At the r2SCAN+U level, KNi2O4 (R-3m) shows a formation energy from the elements of -1.13 eV atom⁻¹.
At the PBEsol+DMFT at 600 K with a fixed double counting, paramagnetic level, Ti2Co3Si (P63/mmc) shows an energy gap from paramagnetic DMFT of 0.0 eV, a DMFT mass renormalization of 1.3, a Sommerfeld parameter γ per f.u. in dynamical mean-field theory (DMFT) of 16.9 mJ/(mol K²), a largest equal-time local moment ⟨m_z²⟩^(1/2) from dynamical mean-field theory (DMFT) of 1.62 μB and a DMFT long-time local moment along one axis in the paramagnetic state, maximum over sites of 0.1 μB.